the Σ37 (610)[001] symmetric tilt grain boundary in bcc W was studied in GGA-PBEsol (remark: not checked against measurements), where its work of separation of the interface equals 6.21 J/m2.
Within GGA-PBEsol, the (441)/(225)[1-10] Σ3 asymmetric tilt GB in CsCl-structured RuAl (remark: not checked against measurements) is found to have a work of separation of the interface of 4.22 J/m2.
the Σ37 (43-70) twin boundary in WC-type TaN was studied in GGA-PBEsol (remark: not checked against measurements), where its work of separation of the interface equals 4.68 J/m2.
Within r²SCAN, the fcc Rh(111)/O/fcc Rh(111) junction with 3.6 O atoms per nm² (stack given from the bottom upwards, close-packed rows parallel, two leads in alignment) (remark: this method missed its lab check; an idealized interface; it has moments that may be an artifact) is found to have a work of separation W_sep at the weakest plane of 3.31 J/m2.
the Σ27 (115)[1-10] symmetric tilt grain boundary in rock-salt MgO was studied in GGA-PBEsol (remark: not checked against measurements), where its work of separation of the interface equals 1.30 J/m2.
the fluorite CoSi2(111)/CoSi2(111) interface (Si termination on both sides) with 8.2 × 10¹⁴ S atoms/cm² (stack given from the bottom upwards, close-packed rows parallel, two leads in alignment) was studied in GGA-PBEsol (remark: the same calculation in r2SCAN missed its lab check; an idealized interface), where its work of separation W_sep at the weakest plane equals 1.10 J/m2.
the boundary of a (32-52) twin in WC (structure type WC) was studied in r²SCAN (remark: not checked against measurements), where its work of separation of the interface equals 5.18 J/m2.
the Σ37 (610)[001] symmetric tilt grain boundary in fcc Cu was studied in GGA-PBEsol (remark: not checked against measurements), where its work of separation of the interface equals 2.95 J/m2.
Within HSE, the (312) twin boundary in rutile SnO2 (remark: not checked against measurements; a lower structure may exist; may depend on the cell's size) is found to have a work of separation of the interface of 1.69 J/m2.
the Σ11(332)[1-10] STGB in bcc Ta was studied in RPBE (remark: not checked against measurements), where its work of separation of the interface equals 3.89 J/m2.
the C11b WSi2 (332)[1-10] symmetric tilt grain boundary was studied in RPBE (remark: not checked against measurements), where its work of separation of the interface equals 2.67 J/m2.
the Σ19 (532)[-111] symmetric tilt grain boundary in CsCl-type IrAl was studied in GGA-PBEsol (remark: not checked against measurements; may depend on the cell's size), where its work of separation of the interface equals 3.65 J/m2.
Within r²SCAN, the Σ37 (610)[001] symmetric tilt grain boundary in bcc Mo (remark: not checked against measurements) is found to have a work of separation of the interface of 4.99 J/m2.
the (30-32)[1-210] symmetric tilt grain boundary in hcp Ti was studied in GGA-PBEsol (remark: not checked against measurements; may depend on the cell's size), where its work of separation of the interface equals 3.90 J/m2.
the Σ29 (520)[001] symmetric tilt grain boundary in CsCl-type RhAl was studied in GGA-PBEsol (remark: not checked against measurements), where its work of separation of the interface equals 3.49 J/m2.
B at 12.3 atoms per nm² sandwiched between hcp Ru(0001) leads (sequence from the lowest layer up, close-packed atomic rows parallel to each other) was studied in r²SCAN (remark: this method missed its lab check; an idealized interface; the parted faces rebuild), where its work of separation W_sep at the weakest plane equals 5.41 J/m2.
Within RPBE, the Σ11(77-1)/(-5-57)[1-10] asymmetric tilt GB in fcc Ir (remark: not checked against measurements) is found to have a work of separation of the interface of 3.45 J/m2.
Within RPBE, the Σ5 (210)[001] symmetric tilt grain boundary in L12 Al3Sc (remark: not checked against measurements) is found to have a work of separation of the interface of 1.89 J/m2.
the (20-23)[1-210] symmetric tilt grain boundary in AlB2-type TiB2 was studied in r²SCAN (remark: not checked against measurements; the cut leaves faces that lie above the crystal's plain ones), where its work of separation of the interface equals 4.96 J/m2.
Within r2SCAN+rVV10, the coincidence interface of Ir(111) with N-terminated WC-type TaN(0001) (matched at 16:13 surface cells, rotated by 13.9°, TaN strained by 2.7% and 2.7%) (remark: the same calculation in r2SCAN missed its lab check; an idealized interface; the parted face is only metastable) is found to have a work of separation along the original interface plane, each face keeping its interfacial atoms of 3.68 J/m2.
Within RPBE, the Σ13 (320)[001] symmetric tilt grain boundary in rock-salt TiC (remark: not checked against measurements) is found to have a work of separation of the interface of 2.28 J/m2.
the (110) twin in C54 TiSi2 (in the a<b<c setting) was studied in GGA-PBEsol (remark: not checked against measurements; a lower structure may exist), where its work of separation of the interface equals 3.57 J/m2.
the Σ83 (735)[11-2] symmetric tilt grain boundary in diamond-cubic C was studied in GGA-PBEsol (remark: not checked against measurements; the cut leaves faces that lie above the crystal's plain ones), where its work of separation of the interface equals 8.02 J/m2.
Within r²SCAN, the Σ59 (553)[1-10] symmetric tilt grain boundary in rock-salt ZrN (remark: not checked against measurements; the cut leaves faces that lie above the crystal's plain ones) is found to have a work of separation of the interface of 3.44 J/m2.